crystal, case, functional, remark, 0 K thermochemical limit for the reaction [eV]
gas-phase ion-pair formation e⁻ + SnCl3(OSiMe3) → SnCl2(OSiMe3)⁺ (rearranged) + Cl⁻ + e⁻, -, r2SCAN-D4//ωB97X-D3(BJ), not checked against measurements, 6.83
OAc⁻ + SiH3 fragmentation channel in DEA to gaseous SiH3(OAc), -, r2SCAN-D4//ωB97X-D3(BJ), not checked against measurements, 1.49
gas-phase electron-impact dissociative ionization SbF + e⁻ → Sb⁺ + F + 2e⁻, -, CCSD(T)//ωB97X-D3(BJ), not checked against measurements; an atom's spin-orbit lowering may be too small, 12.78
gas-phase dissociative electron attachment e⁻ + BH(OMe)2 → B(OMe)2 + H⁻, -, ωB97M-V//ωB97X-D3(BJ), not checked against measurements, 3.85
gas-phase ion-pair formation e⁻ + Hf(OEt)4 → Hf(OEt)3⁺ + OEt⁻ + e⁻, -, ωB97M-V//ωB97X-D3(BJ), not checked against measurements, 9.32
gas-phase dissociative attachment (e + CHF2CN → CN + CHF2⁻), parent molecule: difluoroacetonitrile, ωB97M-V//ωB97X-D3(BJ), not checked against measurements, 4.31
ion-pair production in the gas phase (e + Hf(NH2)3 → Hf(NH2)2⁺ + NH2⁻ + e), -, ωB97M-V//ωB97X-D3(BJ), not checked against measurements, 9.94
the gas-phase ion-pair formation e⁻ + NbOF3 → NbOF2⁺ + F⁻ + e⁻, -, PBE0-D3(BJ)//ωB97X-D3(BJ), not checked against measurements, 11.71